compound & symmetry & method & result \\
\hline
C28H32Cl2MnN8O2 & P-1 & r2SCAN+rVV10 & electron mass (at 13° from a) 2.9 m_e; electron mass (at 14° from the normal to the ac plane) 5.7 m_e; electron mass (at 10° from the normal to the ab plane) 12 m_e \\
BiLiS2 & R-3m & r2SCAN meta-GGA & electron mass (in the ab plane) 0.22 m_e; electron mass (along c) 17 m_e \\
O6Pa2Pb & P-3m1 & r2SCAN meta-GGA & electron mass (in the ab plane) 9.1 m_e \\
Rb3Sb2Br9 & P21/c & r2SCAN+rVV10 & electron mass (at 19° from the normal to the bc plane) 0.66 m_e; electron mass (at 19° from c) 0.90 m_e; electron mass (along b) 1.1 m_e \\